DFT results

[SevenNet-0 (machine-learned potential)] Ba4HfO6 (space group R-3c, rhombohedral): formation energy = -2.9 eV atom⁻¹